Calculated properties

PBE0-D3(BJ) on r²SCAN+rVV10 geometries gives the amorphous phase of ZnSnO₃ (over 5 supercells of 105 atoms each) (remark: a learned potential made the glass) a computed median zone-centre band gap, inclusive of band-tail states of 3.14 eV.